Simulation summary

At the r2SCAN ΔSCF on r2SCAN+rVV10 geometries level, a surface Hf atom (bonded to 6 O, and to N of the adsorbate; 3.3 Å below the adsorbate-free surface's top heavy atom) beside intact adsorbed N2O on a-HfO2 functionalized with OH at 6.7 groups/nm² (coverage 0.84 per nm²) (remark: its lab check passed, but had no case like this; one small patch, and a learned potential made the glass; its calibration, in a metal, may not carry over; less sure for a transition metal in a compound) shows a core-level Hf 4f7/2 binding energy (from the vacuum level of the adsorbate-free surface, calibrated to one measured line) of 20.85 eV.